Relaxed structures from a DFT study of the reaction Si-O + CH3OH → Si-OCH3 + H-O of one molecule with one Si-O bond in phosphosilicate glass with one P to eight Si (modelled as Si32P4O74)

They can include metastable forms, forms that only their symmetry keeps from distorting, and reference structures, such as a clean host or a free molecule. Many lattices were held, and may come from another functional. Learned potentials proposed many of the starting structures, and made any amorphous part.

A cell of the film after the reaction (1 C, 4 H, 75 O, 4 P and 32 Si atoms), relaxed in r2SCAN+rVV10:
116
Lattice="12.1253 0.0608 -0.2685 0.059 11.2453 0.1404 -0.2671 0.1407 11.6367" pbc="T T T"
O 11.041 3.591 -0.12
O 10.179 8.513 -0.044
Si 11.07 7.192 0.103
Si 6.531 8.017 0.358
O 5.122 8.806 0.358
Si 9.153 9.704 0.354
O 7.086 2.198 0.535
O 5.481 0.138 0.634
O 7.727 9.036 0.686
Si 3.439 3.162 0.773
Si 4.463 10.183 0.862
O 1.097 0.086 1.345
O 6.449 6.872 1.497
O 11.042 6.638 1.641
O 9.632 10.523 1.64
O 2.747 2.061 1.729
O 4.274 4.19 1.703
Si 7.509 2.444 2.094
Si 1.602 1.173 2.443
O 8.403 3.786 2.368
O 4.003 10.014 2.389
O 1.73 6.438 2.548
O 8.367 1.245 2.727
O 0.327 2.045 2.935
O 6.115 2.688 2.905
Si 5.932 6.823 3.036
Si 9.006 10.984 3.049
Si 5.077 3.92 3.071
P 10.615 6.954 3.108
O 4.494 7.555 3.236
O 10.157 8.302 3.377
O 5.856 5.28 3.489
O 9.545 5.882 3.46
O 7.72 10.112 3.473
Si 9.168 4.301 3.695
Si 4.14 9.074 3.691
O 2.257 0.507 3.761
O 0.963 4.373 3.832
P 1.201 5.899 3.78
O 10.57 3.536 3.896
O 11.903 6.552 3.959
O 6.991 7.613 3.992
Si 0.003 3.075 4.124
O 10.165 10.925 4.148
O 4.017 3.548 4.237
O 2.77 9.227 4.529
Si 6.958 9.174 4.516
O 5.393 9.603 4.588
O 8.221 4.239 5.008
O 2.134 6.224 5.017
Si 2.109 10.624 5.043
H 8.433 6.786 5.272
O 0.534 10.433 5.287
Si 11.105 10.688 5.419
O 0.425 2.474 5.554
Si 4.329 3.493 5.82
O 5.925 3.301 5.995
O 7.638 9.258 5.969
O 10.82 0.799 6.131
O 8.706 6.875 6.197
Si 7.352 4.001 6.362
O 3.708 4.903 6.445
O 10.744 9.442 6.388
O 2.905 11.037 6.395
O 3.574 2.275 6.516
P 2.309 5.628 6.49
Si 11.766 2.007 6.599
O 1.169 4.837 6.923
Si 7.986 8.062 7.024
Si 3.681 0.808 7.185
O 6.899 5.28 7.238
O 10.838 3.124 7.29
O 2.582 6.933 7.303
O 5.227 0.396 7.411
O 8.23 3.088 7.375
O 6.617 7.815 7.849
O 0.663 1.36 7.955
Si 10.443 9.28 7.968
O 9.041 8.513 8.16
Si 9.564 3.087 8.275
O 7.743 11.384 8.436
C 6.3 4.966 8.509
H 6.092 3.893 8.62
H 5.356 5.505 8.589
O 3.058 0.899 8.682
O 10.316 10.724 8.67
O 11.582 8.471 8.763
Si 2.841 7.173 8.921
Si 6.186 11.333 8.865
O 4.347 7.645 9.046
Si 1.726 1.712 9.106
Si 9.031 0.273 9.192
O 1.967 3.3 9.151
O 9.759 4.399 9.241
Si 5.832 8.236 9.177
O 9.49 1.817 9.262
H 6.974 5.277 9.311
O 5.806 9.846 9.392
O 1.944 8.331 9.569
O 2.513 5.784 9.652
O 5.908 1.199 9.899
O 0.018 4.918 10.039
Si 1.613 4.533 10.117
Si 0.507 8.598 10.239
P 10.733 4.704 10.435
O 6.484 7.556 10.508
O 1.238 1.266 10.576
O 10.195 6.128 10.83
O 8.762 10.901 10.783
O 0.449 10.065 10.894
Si 5.553 1.614 11.424
O 4.239 2.579 11.408
O 0.163 7.557 11.446
O 2.05 4.132 11.614
O 2.907 10.646 11.596
Si 1.378 11.167 11.61
